Simulation summary

H at the Σ3(110) twist GB in bcc Mo, interstitial, 2.37 solute atoms/nm² by LAK + Landauer transport (remark: the same calculation in r2SCAN missed its lab check on pure metals' clean boundaries; may not be converged) -> specific resistance added to the clean boundary's 0.043 fΩ m², specific resistance 0.835 fΩ m², mean electron reflection probability 48.1 %, Landauer conductance per area 0.5765 ×10¹⁵ S/m²